An O atom (bonded to 4 Hf at 2.03 to 2.77 Å; 2.6 Å from the defect's centre; 1.1 Å into the amorphous HfO2 from the SiO2/HfO2 interface nearest the channel's upper face) at an O vacancy (charge 0; 1.5 Å into the amorphous HfO2 from the SiO2/HfO2 interface nearest the channel's upper face) in a stack of HfO2 on Si(110) with an interfacial SiO2 layer was studied in hybrid DFT (HSE06) (remark: one small model of the interface), where its q_O (IAO, ground state) equals -0.78 e.
An O atom (bonded to 3 Hf at 2.04 to 2.14 Å; 2.1 Å from the defect's centre; 4.3 Å into the amorphous Hf0.5Zr0.5O2 from the interface) at interstitial H (charge +2; spin moment 1 μB; 5.0 Å into the amorphous Hf0.5Zr0.5O2 from the interface) in a stack of amorphous Hf0.5Zr0.5O2/amorphous SiO2 heterostructure was studied in hybrid DFT (HSE06) (remark: one small model of the interface), where its q_O (IAO, ground state) equals -0.76 e.
Within hybrid DFT (HSE06), an O atom (bonded to 2 Si at 1.65 to 1.66 Å with an angle of 139°; 2.3 Å from the defect's centre; 0.1 Å into the Si0.5Ge0.5 from the Si0.5Ge0.5/SiO2 interface at the channel's upper face) at a Si dangling bond (backed by one Ge, one O and one Si) with added Cl (charge 0; 0.2 Å into the Si0.5Ge0.5 from the Si0.5Ge0.5/SiO2 interface at the channel's upper face) in a stack of HfO2/SiO2 on s-Si0.5Ge0.5(001) (pseudomorphic to Si) (remark: one small model of the interface; the alloy is an ordered stand-in) is found to have a q_O (IAO, ground state) of -0.88 e.
An O atom (bonded to 2 Si at 1.59 to 1.60 Å with an angle of 168°; 4.0 Å from the defect's centre; 2.9 Å into the amorphous SiO2 from the interface) at a Si dangling bond (backed by three Si, a model of the Pb1 centre) with added F (charge 0; at the interface) in a stack of nitrided SiO2/Si(001) was studied in hybrid DFT (HSE06) (remark: one small model of the interface), where its q_O (IAO, ground state) equals -0.92 e.
An O atom (bonded to 3 Ga at 1.87 to 1.95 Å; 3.5 Å from the defect's centre; 3.9 Å into the amorphous InGaZnO4 from the interface) at N on O's site with added H (charge 0; 0.7 Å into the amorphous InGaZnO4 from the interface) in a stack of amorphous Al2O3/amorphous InGaZnO4 heterostructure was studied in hybrid DFT (HSE06) (remark: one small model of the interface; includes a wider rearrangement of the stack), where its q_O (IAO, ground state) equals -0.79 e.
Within hybrid DFT (HSE06), an O atom (bonded to 1 Fe at 2.07 Å and 3 In at 2.16 to 2.20 Å; bonded to the added Fe; 5.1 Å into the bixbyite In2O3 from the interface) at Fe on In's site with added H (charge +1; spin moment 5 μB; 3.8 Å into the bixbyite In2O3 from the interface) in a stack of a-Al2O3/bixbyite In2O3(001) (remark: one small model of the interface) is found to have a q_O (IAO, ground state) of -0.88 e.
An O atom (bonded to 3 Hf at 2.02 to 2.25 Å; 1.9 Å from the defect's centre; 4.9 Å into the amorphous HfO2 from the interface) at an O vacancy (charge +2; 5.1 Å into the amorphous HfO2 from the interface) in a stack of amorphous HfO2/monolayer MoS2 stack was studied in HSE06 on HSE06+D3(BJ) geometries (remark: one small model of the interface; includes a wider rearrangement of the stack), where its q_O (IAO, ground state) equals -0.79 e.
Within hybrid DFT (HSE06), an O atom (bonded to 3 Hf at 2.01 to 2.10 Å; 3.1 Å from the defect's centre; 2.7 Å into the amorphous HfO2 from the interface) at an O vacancy with added 2 H (charge -2; 1.1 Å into the amorphous HfO2 from the interface) in a stack of amorphous HfO2/amorphous SiO2 heterostructure (remark: one small model of the interface) is found to have a q_O (IAO, ground state) of -0.73 e.
Within hybrid DFT (HSE06), an O atom (bonded to 1 O at 1.30 Å and 1 Si at 1.82 Å with an angle of 98°; bonded to the added O; 0.8 Å into the amorphous SiO2 from the interface) at interstitial O (charge +1; spin moment 1 μB; 0.1 Å into the amorphous Al2O3 from the interface) in a stack of amorphous Al2O3/amorphous SiO2 heterostructure (remark: one small model of the interface; a lower structure may be missing) is found to have a q_O (IAO, ground state) of -0.16 e.
An O atom (bonded to 2 Si at 1.72 to 1.80 Å and 1 Ga at 1.96 Å; 0.8 Å from the defect's centre; 1.4 Å into the amorphous SiO2 from the interface at the N face (000-1) of GaN) at an O vacancy (charge +2; 1.7 Å into the amorphous SiO2 from the interface at the N face (000-1) of GaN) in a stack of SiO2 on polar-face GaN was studied in hybrid DFT (HSE06) (remark: one small model of the interface; atoms move off their sites), where its q_O (IAO, ground state) equals -0.80 e.